First-principles data

Task: estimate the PBEsol ΔSCF on r²SCAN+rVV10 geometries result for a surface Hf atom (bonded to 4 O, and to O of the adsorbate; 0.8 Å below the adsorbate-free surface's top heavy atom) beside intact adsorbed CO on bare, unpassivated (001) surface of the monoclinic polymorph of HfO2 (coverage 0.95 × 10¹⁴ cm⁻²) (remark: its lab check passed, but had no case like this; the surface is metastable, as it has a lower form; a bond of the surface opens; less sure for a transition metal in a compound).
Answer: ΔE_B(Hf 4f7/2) relative to the substrate line 0.11 eV

Task: estimate the RPBE//r²SCAN+rVV10 result for the removal of one surface atom as AuH(g) on initially bare Au(100), after adsorbing 8.9 H per nm² (1.34 nm² cell) (remark: not checked against measurements; an upper bound).
Answer: removal energy of the most easily removed site found, with surface species providing any ligands 1.27 eV

Task: estimate the CCSD(T)//ωB97X-D3(BJ) result for the gas-phase dissociative electron attachment e⁻ + Ta(NtBu)F → TaF + NtBu⁻ (remark: not checked against measurements; spin-contaminated).
Answer: reaction threshold energy from thermochemistry at 0 K 5.68 eV

Task: estimate the ωB97M-V//ωB97X-D3(BJ) result for the gas-phase dissociative electron attachment e⁻ + W(CO)4(PMe3) → W(CO)4⁻ + PMe3 (remark: not checked against measurements).
Answer: reaction threshold energy from thermochemistry at 0 K 0.30 eV

Task: estimate the ωB97M-V//ωB97X-D3(BJ) result for the abstraction (EtCp)Rh(CO)2 + NH2 → Rh(cyclo[C(CH2CH2)CHCHCHCH])(CO)2 + NH3 in the gas phase (remark: this method missed its lab check on transition metals' reaction enthalpies).
Answer: ΔH_r(T = 298 K) -23.9 kJ/mol, Gibbs free energy of the products relative to the reactants at 100 °C and 1 bar -26.8 kJ/mol, Gibbs free energy of the products relative to the reactants at 200 °C and 1 bar -27.9 kJ/mol, Gibbs free energy of the products relative to the reactants at 300 °C and 1 bar -29.0 kJ/mol and Gibbs free energy of the products relative to the reactants at 400 °C and 1 bar -30.3 kJ/mol

Q: What does r²SCAN+rVV10 give for nickel cluster (n = 4) on a monolayer MoTe2 support (lowest total energy among the structures sampled, no cluster-surface reaction) (remark: this method missed its lab check; an atom lies within the surface; rests on an intact structure that is metastable against reacting with the surface; the flat form isn't level)?
A: The formation energy per atom relative to the bulk metal is 1.11 eV, the cohesive energy per atom of the adsorbed cluster, including its bonding to the surface, vs. free atoms (positive = bound) is 3.74 eV and the E_2 + E_2 − E_N (adsorbed clusters, N the total number of atoms) is 0.68 eV.

Q: What does PBEsol ΔSCF on r²SCAN+rVV10 geometries give for a surface Ir atom (bonded to 9 Ir, and to C of the adsorbate; 0.2 Å above the adsorbate-free surface's top heavy atom) beside reacted Co(CO)3(NO) (split into C2CoNO3 (on Ir) and CO (on Ir)) on bare (111)-oriented iridium surface (coverage 0.98 × 10¹⁴ cm⁻²) (remark: its lab check passed, but had no case like this; other products may be lower)?
A: The Ir 4f7/2 binding energy (referenced to the Fermi level, calibrated to one measured line) is 61.07 eV and the ΔE_B(Ir 4f7/2) relative to the substrate line is 0.26 eV.

Task: estimate the optB88-vdW//rev-vdW-DF2 result for the reaction Ru(C6H6)(tmm)* → Ru(tmm)* + C6H6* on Ru(0001) precovered with 7.5 NH per nm² (1.59 nm² cell, tmm: trimethylenemethane) (remark: the same calculation in rev-vdW-DF2 missed its lab check on clean surfaces' barriers; the layer has a lower arrangement that the search missed; the path may rise further; any barrier to entering the layer is left out; only an estimate, as no saddle converged).
Answer: transition-state energy referenced to the vapour-phase reactant 0.20 eV